HfPt3Se8, sheet, +2.4% biaxial strain in its plane by PBE => total energy per atom referenced to zero strain 10.96 meV atom⁻¹, avg. in-plane σ2D (tension > 0) 1.774 N/m
NaAgH2O2 (space group P21212), +2% uniaxial strain along [100] by PBEsol => total energy per atom referenced to zero strain 0.411 meV atom⁻¹, σ (uniaxial, tension positive) 0.782 GPa
Se5Te (space group C2), -1.5% biaxial strain in the (010) plane by PBE+D3(BJ) => total energy per atom referenced to zero strain 2.854 meV atom⁻¹, average in-plane stress (tensile positive) -1.183 GPa
BeGeS3 (space group R3m), -2.4% biaxial strain in the (0001) plane, other dimensions held by PBE+D3(BJ) => total energy per atom referenced to zero strain 18.03 meV atom⁻¹, average in-plane stress (tensile positive) -6.705 GPa
Bi5S9Sb, two-dimensional crystal, in-plane strain: +2%, biaxial by PBE => total energy per atom referenced to zero strain 5.525 meV atom⁻¹, avg. in-plane σ2D (tension > 0) 1.614 N/m
ordered Zr0.5Ti0.5O2 (space group Pmn21, orthorhombic), biaxial ε∥ = -0.5%, (001) plane by PET-OMat-S (machine-learned potential) => total energy per atom referenced to zero strain 0.525 meV atom⁻¹, average in-plane stress (tensile positive) -1.420 GPa
Cs4SnS4 (space group P-43m), +1.2% biaxial strain in the (001) plane by PET-OMat-S (machine-learned potential) => total energy per atom referenced to zero strain 0.639 meV atom⁻¹, average in-plane stress (tensile positive) 0.201 GPa
GeSi9 (space group R3m), -1.5% biaxial strain in the (0001) plane by GFN1-xTB (tight binding) => total energy per atom referenced to zero strain 5.732 meV atom⁻¹, average in-plane stress (tensile positive) -2.826 GPa
CoFe3Ni2 (space group C2/m, monoclinic), uniaxially strained by +2% along [001], zero transverse strain by PBE (remark: doubtful) => total energy per atom referenced to zero strain 4.304 meV atom⁻¹
Fe2NiPt (space group Pmmm, orthorhombic), biaxial ε∥ = +3%, (010) plane by EAM (force field) => total energy per atom referenced to zero strain 0.778 meV atom⁻¹, average in-plane stress (tensile positive) -0.913 GPa
HfSSe (space group P3m1, trigonal), uniaxial [1-100] strain of +1.5% by PBE+D3(BJ) => total energy per atom referenced to zero strain 1.911 meV atom⁻¹, σ (uniaxial, tension positive) 1.839 GPa
gallium(III) arsenide, biaxial ε∥ = -2.4%, (001) plane by Tersoff (force field) => total energy per atom referenced to zero strain 11.58 meV atom⁻¹, average in-plane stress (tensile positive) -3.539 GPa
indium(III) nitride, under biaxial strain of +1.5% in the (0001) plane, other dimensions fixed by PBEsol => total energy per atom referenced to zero strain 6.209 meV atom⁻¹, average in-plane stress (tensile positive) 4.540 GPa
ordered Mg0.875Zn0.125O (space group P2/m, monoclinic), biaxial ε∥ = -1.5%, (010) plane by rigid-ion Morse (force field) => total energy per atom referenced to zero strain 4.717 meV atom⁻¹, average in-plane stress (tensile positive) -5.427 GPa
theta-CuGa2 (space group P4/mmm, tetragonal), biaxial ε∥ = -2.25%, (001) plane by r2SCAN (remark: doubtful) => total energy per atom referenced to zero strain 8.784 meV atom⁻¹
ordered HgS0.5Se0.5 (space group P3m1, trigonal), biaxial ε∥ = -2.4%, (0001) plane by PET-OMat-S (machine-learned potential) => total energy per atom referenced to zero strain 8.404 meV atom⁻¹, average in-plane stress (tensile positive) -1.936 GPa
Ga2InLuO6 (space group R3, rhombohedral), biaxial ε∥ = -1.6%, (0001) plane by PET-MAD-S 1.6 (machine-learned potential) => total energy per atom referenced to zero strain 7.079 meV atom⁻¹, average in-plane stress (tensile positive) -6.382 GPa
Cd2Mg2SSeTe2 (space group Pmm2, orthorhombic), biaxial ε∥ = -1%, (001) plane by PET-OMat-S (machine-learned potential) => total energy per atom referenced to zero strain 0.819 meV atom⁻¹, average in-plane stress (tensile positive) -0.432 GPa
Mg5O6Zn (space group C2/m, monoclinic), uniaxial [100] strain of -2.4% by rigid-ion Morse (force field) => total energy per atom referenced to zero strain 4.612 meV atom⁻¹, σ (uniaxial, tension positive) -6.761 GPa
AgCl4Sb (space group C2/m, monoclinic), biaxial ε∥ = +3%, (100) plane by rVV10 => total energy per atom referenced to zero strain 5.555 meV atom⁻¹, average in-plane stress (tensile positive) 1.073 GPa
Au2Ni5 (space group C2/m, monoclinic), biaxial ε∥ = -2%, (001) plane by EAM (force field) => total energy per atom referenced to zero strain 5.138 meV atom⁻¹, average in-plane stress (tensile positive) -3.431 GPa
polar orthorhombic zirconium oxide, biaxial ε∥ = +2%, (100) plane by PET-OMat-S (machine-learned potential) => total energy per atom referenced to zero strain 12.00 meV atom⁻¹, average in-plane stress (tensile positive) 8.242 GPa
TiTaO4 (space group P-421m), -0.75% biaxial strain in the (001) plane by MACE-MPA-0 (machine-learned potential) => total energy per atom referenced to zero strain 1.146 meV atom⁻¹, average in-plane stress (tensile positive) -2.154 GPa
ordered CoGe0.4Si0.6 (space group C2/m, monoclinic), biaxial ε∥ = +0.75%, (001) plane by MACE-MPA-0 (machine-learned potential) => total energy per atom referenced to zero strain 0.743 meV atom⁻¹, average in-plane stress (tensile positive) 1.383 GPa
ordered Hf0.75Zr0.25N (space group C2/m, monoclinic), uniaxially strained by +3% along [010], zero transverse strain by PET-OMat-S (machine-learned potential) => total energy per atom referenced to zero strain 13.12 meV atom⁻¹, σ (uniaxial, tension positive) 11.48 GPa
sodium lanthanum titanate (space group Amm2, orthorhombic), [010]–[001] shear strain: +5.4% by PBE => total energy per atom referenced to zero strain 5.733 meV atom⁻¹
Hg5Zn3S7Se (space group P3m1), -1.5% biaxial strain in the (11-20) plane, other dimensions held by Stillinger-Weber (force field) => total energy per atom referenced to zero strain 5.949 meV atom⁻¹, average in-plane stress (tensile positive) -2.813 GPa
In2PAs (space group P-4m2), +1.5% uniaxial strain along [001] by PET-OMAD-S (machine-learned potential) => total energy per atom referenced to zero strain 0.900 meV atom⁻¹, σ (uniaxial, tension positive) 0.752 GPa
fluorite cadmium(II) fluoride, biaxial ε∥ = +0.8%, (111) plane by PET-OMat-S+D3(BJ) (machine-learned potential) => total energy per atom referenced to zero strain 0.462 meV atom⁻¹, average in-plane stress (tensile positive) 0.674 GPa
LiH (space group Fm-3m), +2% uniaxial strain along [111], other dimensions held by PET-MAD-S 1.6+D3(BJ) (machine-learned potential) => total energy per atom referenced to zero strain 1.003 meV atom⁻¹, σ (uniaxial, tension positive) 2.123 GPa
AlBiFe2O6 (space group R3, rhombohedral), under biaxial strain of -2.4% in the (0001) plane, other dimensions fixed by PET-OMat-S (machine-learned potential) => total energy per atom referenced to zero strain 17.78 meV atom⁻¹, average in-plane stress (tensile positive) -10.90 GPa
CoNiRu2Si8 (space group Cm, monoclinic), uniaxially strained by -3% along [001], zero transverse strain by PET-OMat-S (machine-learned potential) => total energy per atom referenced to zero strain 10.16 meV atom⁻¹, σ (uniaxial, tension positive) -8.050 GPa